## Co₂TaSe₃ [P2₁/m]
HSE06 results
calculated energy band gap of an isolated layer: 0.24 eV

## (001) Sc₂WO₆ surface [P4₂/mnm], outermost layer Sc, subsurface 2 O
r2SCAN results
Δz of surface Sc (positive away from the slab center): -0.22 Å